Computed values

Ca2PtO4 (Pbam, no. 55) was studied in TASK (remark: doubtful), where its hole effective mass (harmonic mean over directions) equals 2.094 m_0.

Ni3O8 (R-3) was studied in HSE06 hybrid DFT (remark: not the ground state), where its formation energy per atom equals -0.54 eV atom⁻¹.

CdIn2S4 (I-42m, no. 121) (+1.5% shear strain between [001] and [100]) was studied in HLE17, where its calculated lowest direct band-gap energy E_dir equals 2.099 eV. In experiments on unstrained CdIn2S4 (spinel, Fd-3m), the smallest direct gap is 2.62 eV (300 K, allowed transition, optical).

Within PET-OMat-S (machine-learned potential), Cs4SeTe (R-3m, no. 166) is found to have a c44 of 4.97 GPa, an isotropic Poisson ratio (VRH) of 0.340, an isotropic aggregate VP of 2.091 km s⁻¹, an aggregate shear-wave velocity VS of 1.029 km s⁻¹ and a Debye temperature from elastic constants of 89.86 K.

KMgPCl6 (P312, no. 149) (+1.2% biaxial strain in the (10-10) plane) was studied in vdW-DF3-opt1, where its strain energy Es equals 0.737 meV per atom and its average in-plane stress (tensile positive) equals 0.375 GPa.

Within HSE06 hybrid DFT, LaAgCdSb2 (P3m1, no. 156) (at 2 GPa) is found to have an a-axis length of 4.645 angstrom, a lattice parameter c of 7.428 angstrom, a ρ of 7.212 g/cm^3, an average nearest-neighbour interatomic distance of 2.899 angstrom, a min. Cd–1NN distance of 2.838 angstrom and a largest Cd–ligand distance in the first coordination shell of 2.862 angstrom.

Within HSE06 hybrid DFT, Cs4TlI4Cl (I4) (-1.6% uniaxial strain along [100]) is found to have a calculated lowest direct band-gap energy E_dir of 4.661 eV, a strain energy Es of 0.673 meV per atom and a σ (uniaxial, tension positive) of -0.249 GPa.

Within LAK, Ba2Ca2As2O (I4/mmm, no. 139) (remark: doubtful: it includes the strain energy of another functional's geometry) is found to have a formation energy per atom of -1.88 eV atom⁻¹.

Ca2ZnSSe2 (Cmc21, no. 36) was studied in r2SCAN meta-GGA, where its hole effective mass (harmonic mean over directions) equals 0.508 m_0.

Within GFN1-xTB (tight binding), Ge3C (R3m) (-1.5% uniaxial strain along [11-20]) is found to have a calculated bandgap energy of 0.00 eV.

Within r2SCAN+D3(BJ), Rb3ReO4 (I-42m, no. 121) (on the lattice of Cs3ReO4) is found to have a static εr of 13.0.

TiZrSi2 (C2/m, no. 12) was studied in DFT (PBEsol), where its mean atomic volume equals 15.9 Å³/atom.

Co2Sn3Pb (Fmm2, no. 42) (at 6 GPa) was studied in r2SCAN meta-GGA, where its largest Pb–ligand distance in the first coordination shell equals 3.395 angstrom and its ΔV/V equals -4.896 %.

MnFeAl2 (P4/mmm) was studied in MACE-MPA-0 (machine-learned potential), where its mean atomic volume equals 12.4 Å³/atom.

RbTlS2 (P-6m2) was studied in SCAN+rVV10 (remark: doubtful), where its hole effective mass (harmonic mean over directions) equals 1.478 m_0.

Ba2PbV6O18 (C222, no. 21) was studied in vdW-DF2 (remark: doubtful), where its hole effective mass (harmonic mean over directions) equals 3.637 m_0.

Within DFT (PBEsol), Mg4Cu2SnGe (P-6m2, no. 187) is found to have a bulk modulus B0 of 60 GPa.

AgCuAl4 (R-3m, no. 166) was studied in PET-MAD-S 1.6 (machine-learned potential), where its lowest q = 0 optical phonon frequency ν_opt (minus sign if imaginary) equals 88.68 cm^-1.

SrClI (P4/nmm, no. 129) was studied in r2SCAN meta-GGA, where its calculated lowest direct band-gap energy E_dir equals 4.472 eV.

Ti2NSb (R3m, no. 160) was studied in vdW-DF3-opt1, where its mean atomic volume equals 14.3 Å³/atom.

NiAg2Zn3 (P4/mmm) was studied in HSE06 hybrid DFT, where its calculated bandgap energy equals 0.00 eV.

Within SOGGA11, MgTi2O4 (Cmcm, no. 63) is found to have a calculated bandgap energy of 0.00 eV.

Within HSE06 hybrid DFT, CdZn3Se3Te (P3m1, no. 156) (+1.5% uniaxial strain along [11-20]) is found to have a mean atomic volume of 26.1 Å³/atom.

rocksalt YN (+1.2% shear strain between [001] and [110]) was studied in r2SCAN meta-GGA, where its lowest q = 0 optical phonon frequency ν_opt (minus sign if imaginary) equals 196.9 cm^-1.